First-principles data

crystal, case, functional, remark, segregation energy from the film's middle (negative if favorable) [eV per Si]
unsupported 6-cation-layer HfO₂ (1̄11) slab cleaved from the monoclinic P21/c phase, "with 2 H2O taken up on each face, doped with 1 Si for Hf per 44 Å² cell, dopants in the second cation layer", LDA on r2SCAN+rVV10 geometries, the same calculation in r2SCAN+rVV10 missed its lab check, -0.142
a free-standing (111) film of 6 cation layers cut from polar orthorhombic (Pca21) ZrO2, "polar axis c, 1×2 cell, with 2 × (OH⁻ added on the positive face and H⁺ added on the negative face), doped with 1 Si for Zr per 92 Å² cell, dopants in the outermost cation layer at the polarization's positive face", one-shot HSE06 on r2SCAN+rVV10 orbitals and geometries, the same calculation in r2SCAN+rVV10 missed its lab check; includes a lasting rearrangement of the host, -1.773